the second transition state in the aqueous oxidation of the Si-Si bond of Si(OH)-Si at a corner of a ten-atom cage cut from silicon and capped with H, as on a (111) face (a cluster model of silicon) by H2O2, 3 further explicit waters, etchant at 1 mol/L, multistep oxidation; at this point: H transfer
functional: ωB97M-V/SMD//B3LYP-D4
Si-Si Wiberg bond order (bond to the leaving group): 0.74
intrinsic atomic orbital charge on the central Si: 0.75 e
intrinsic atomic orbital charge on the leaving Si: 0.01 e

second transition state in the aqueous cleavage of the Si-Si bond of SiH(OH)-SiH2 in the ring SiH(OH)(SiH2)3 (a cluster model of amorphous silicon) by F⁻, 3 further explicit waters, etchant at 1 mol/L, associative path; at this point: Si-Si breaks
functional: ωB97M-V/SMD//B3LYP-D4
Si-Si Wiberg bond order (bond to the leaving group): 0.60
intrinsic atomic orbital charge on the central Si: 1.03 e
intrinsic atomic orbital charge on the leaving Si: -0.11 e

the transition state in the aqueous oxidation of the Si-Si bond of SiH3-SiH3 (a cluster model of silicon) by H2O2 with H3O⁺, 3 further explicit waters, etchant at 1 mol/L, its parts already together, one-step oxidation; at this point: 2 Si-O bonds form, Si-Si breaks, O-O breaks and 3 H transfers
functional: ωB97M-V/SMD//B3LYP-D4
Si-Si Wiberg bond order (bond to the leaving group): 0.77
intrinsic atomic orbital charge on the central Si: 0.53 e
intrinsic atomic orbital charge on the leaving Si: 0.44 e
Si-O Wiberg bond order (forming bond): 0.28

second transition state in the aqueous cleavage of the Si-Si bond of SiH(SiH3)(OH)-SiH3 (a cluster model of silicon) by acid hydrolysis with H3O⁺, 3 further explicit waters, etchant at 1 mol/L, associative path; at this point: Si-Si breaks and 2 H transfers
functional: ωB97M-V/SMD//B3LYP-D4
Si-Si Wiberg bond order (bond to the leaving group): 0.27
intrinsic atomic orbital charge on the central Si: 1.08 e
intrinsic atomic orbital charge on the leaving Si: -0.19 e

SiH<sub>2</sub>(OH)-SiH<sub>3</sub> dissolved in water, initial state, bond at the dash not yet attacked
functional: ωB97M-V/SMD//B3LYP-D4
Si-Si Wiberg bond order (bond to the leaving group): 0.99
intrinsic atomic orbital charge on the central Si: 0.87 e
intrinsic atomic orbital charge on the leaving Si: 0.37 e
HOMO energy: -10.130 eV
LUMO energy (may be a diffuse state): 0.879 eV

first transition state in the aqueous oxidation of the Si-Si bond of SiF-Si under the dimer of a nine-atom cage cut from Si(100) and capped with H (a cluster model of silicon) by peracetic acid, 3 further explicit waters, etchant at 1 mol/L, multistep oxidation; at this point: Si-O forms and H transfer
functional: ωB97M-V/SMD//B3LYP-D4
Si-Si Wiberg bond order (bond to the leaving group): 0.94
intrinsic atomic orbital charge on the central Si: 0.67 e
intrinsic atomic orbital charge on the leaving Si: 0.20 e
Si-O Wiberg bond order (forming bond): 0.22

the second transition state in the aqueous oxidation of the Si-Si bond of Si(OSiH3)(SiH3)(OH)-SiH3 (a cluster model of silicon with oxygen) by peracetic acid, 3 further explicit waters, etchant at 1 mol/L, multistep oxidation; at this point: Si-O forms, Si-Si breaks, O-O breaks and 2 H transfers
functional: ωB97M-V/SMD//B3LYP-D4
Si-Si Wiberg bond order (bond to the leaving group): 0.74
intrinsic atomic orbital charge on the central Si: 1.15 e
intrinsic atomic orbital charge on the leaving Si: 0.36 e

first transition state in the aqueous cleavage of the Si-Si bond of SiH(SiH3)2-SiH3 (a cluster model of silicon) by water, 3 further explicit waters, in pure water, direct path with no adduct; at this point: Si-O forms, Si-Si breaks and H transfer
functional: ωB97M-V/SMD//B3LYP-D4
Si-Si Wiberg bond order (bond to the leaving group): 0.28
intrinsic atomic orbital charge on the central Si: 0.57 e
intrinsic atomic orbital charge on the leaving Si: -0.17 e
Si-O Wiberg bond order (forming bond): 0.65

intermediate in the aqueous cleavage of the Si-Si bond of Si(OH)3-SiH3 (a cluster model of silicon) by HF, 6 further explicit waters, etchant at 1 mol/L, associative path; at this point: adduct
functional: ωB97M-V/SMD//B3LYP-D4
Si-Si Wiberg bond order (bond to the leaving group): 0.87
intrinsic atomic orbital charge on the central Si: 1.56 e
intrinsic atomic orbital charge on the leaving Si: 0.26 e
Si-F Wiberg bond order (new bond): 0.43

second transition state in the aqueous oxidation of the Si-Si bond of Si(SiH3)2(OH)-SiH3 (a cluster model of silicon) by H2O2, 6 further explicit waters, etchant at 1 mol/L, multistep oxidation; at this point: Si-O forms, Si-Si breaks, O-O breaks and 2 H transfers
functional: ωB97M-V/SMD//B3LYP-D4
Si-Si Wiberg bond order (bond to the leaving group): 0.68
intrinsic atomic orbital charge on the central Si: 0.75 e
intrinsic atomic orbital charge on the leaving Si: 0.26 e

second transition state in the aqueous cleavage of the Si-Si bond of SiH2(OH)-SiH2BH3⁻ (a cluster model of boron-doped silicon) by HF2⁻, 3 further explicit waters, etchant at 1 mol/L, associative path; at this point: Si-Si breaks and 2 H transfers
functional: ωB97M-V/SMD//B3LYP-D4
remark: continuum solvation is poor at so high a charge
Si-Si Wiberg bond order (bond to the leaving group): 0.39
intrinsic atomic orbital charge on the central Si: 1.27 e
intrinsic atomic orbital charge on the leaving Si: -0.04 e

first transition state in the aqueous oxidation of the Si-Si bond of Si(SiH3)2(OH)-SiH3 (a cluster model of silicon) by ClO⁻, 3 further explicit waters, etchant at 1 mol/L, multistep oxidation; at this point: Si-O forms
functional: ωB97M-V/SMD//B3LYP-D4
Si-Si Wiberg bond order (bond to the leaving group): 0.94
intrinsic atomic orbital charge on the central Si: 0.49 e
intrinsic atomic orbital charge on the leaving Si: 0.40 e

first transition state in the aqueous cleavage of the Si-Si bond of SiF-Si under the dimer of a nine-atom cage cut from Si(100) and capped with H (a cluster model of silicon) by HF2⁻, 3 further explicit waters, etchant at 1 mol/L, associative path; at this point: Si-F forms
functional: ωB97M-V/SMD//B3LYP-D4
Si-Si Wiberg bond order (bond to the leaving group): 0.95
intrinsic atomic orbital charge on the central Si: 0.70 e
intrinsic atomic orbital charge on the leaving Si: 0.20 e
Si-F Wiberg bond order (forming bond): 0.15

third transition state in the aqueous oxidation of the Si-Si bond of SiH(OH)-Si on an edge of a ten-atom cage cut from silicon and capped with H, as on a (100) face (a cluster model of silicon) by H2O2, 3 further explicit waters, etchant at 1 mol/L, multistep oxidation; at this point: Si-O forms, Si-Si breaks, O-O breaks and 3 H transfers
functional: ωB97M-V/SMD//B3LYP-D4
Si-Si Wiberg bond order (bond to the leaving group): 0.66
intrinsic atomic orbital charge on the central Si: 0.90 e
intrinsic atomic orbital charge on the leaving Si: -0.01 e

first intermediate in the aqueous cleavage of the Si-Si bond of SiH2(OH)-SiH2F (a cluster model of silicon) by OH⁻, 3 further explicit waters, etchant at 1 mol/L, associative path; at this point: adduct
functional: ωB97M-V/SMD//B3LYP-D4
Si-Si Wiberg bond order (bond to the leaving group): 0.95
intrinsic atomic orbital charge on the central Si: 0.99 e
intrinsic atomic orbital charge on the leaving Si: 0.69 e

third intermediate in the aqueous oxidation of the Si-Si bond of Si(SiH3)F2-SiH3 (a cluster model of silicon) by HO2⁻, 3 further explicit waters, etchant at 1 mol/L, multistep oxidation; at this point: adduct
functional: ωB97M-V/SMD//B3LYP-D4
Si-Si Wiberg bond order (bond to the leaving group): 0.91
intrinsic atomic orbital charge on the central Si: 1.18 e
intrinsic atomic orbital charge on the leaving Si: 0.30 e
Si-O Wiberg bond order (new bond): 0.53

intermediate in the aqueous cleavage of the Si-Si bond of SiH2(OH)-SiH2BH3⁻ (a cluster model of boron-doped silicon) by F⁻, 3 further explicit waters, etchant at 1 mol/L, associative path; at this point: adduct
functional: ωB97M-V/SMD//B3LYP-D4
remark: continuum solvation is poor at so high a charge
Si-Si Wiberg bond order (bond to the leaving group): 0.96
intrinsic atomic orbital charge on the central Si: 0.83 e
intrinsic atomic orbital charge on the leaving Si: 0.27 e
Si-F Wiberg bond order (new bond): 0.26

intermediate in the aqueous oxidation of the Si-Si bond of SiH(OSiH3)(SiH3)-SiH3 (a cluster model of silicon's native oxide) by HO2⁻, 3 further explicit waters, etchant at 1 mol/L, multistep oxidation; at this point: adduct
functional: ωB97M-V/SMD//B3LYP-D4
Si-Si Wiberg bond order (bond to the leaving group): 0.94
intrinsic atomic orbital charge on the central Si: 0.71 e
intrinsic atomic orbital charge on the leaving Si: 0.31 e

the second transition state in the aqueous oxidation of the Si-Si bond of Si(OH)F2-SiH3 (a cluster model of silicon) by HO2⁻, 3 further explicit waters, etchant at 1 mol/L, multistep oxidation; at this point: Si-O forms, Si-Si breaks, O-O breaks and H transfer
functional: ωB97M-V/SMD//B3LYP-D4
Si-Si Wiberg bond order (bond to the leaving group): 0.64
intrinsic atomic orbital charge on the central Si: 1.71 e
intrinsic atomic orbital charge on the leaving Si: 0.25 e

Si(SiH<sub>3</sub>)(OH)F-SiH<sub>3</sub> dissolved in water, initial state, bond at the dash not yet attacked
functional: ωB97M-V/SMD//B3LYP-D4
Si-Si Wiberg bond order (bond to the leaving group): 0.94
intrinsic atomic orbital charge on the central Si: 1.12 e
intrinsic atomic orbital charge on the leaving Si: 0.35 e
HOMO energy: -9.457 eV
LUMO energy (may be a diffuse state): 0.825 eV

first transition state in the aqueous cleavage of the Si-Si bond of Si(SiH3)F2-SiH3 (a cluster model of silicon) by HF with acetic acid, 3 further explicit waters, etchant at 1 mol/L, its parts already together, associative path; at this point: Si-F forms and 2 H transfers
functional: ωB97M-V/SMD//B3LYP-D4
Si-Si Wiberg bond order (bond to the leaving group): 0.94
intrinsic atomic orbital charge on the central Si: 1.15 e
intrinsic atomic orbital charge on the leaving Si: 0.36 e
Si-F Wiberg bond order (forming bond): 0.16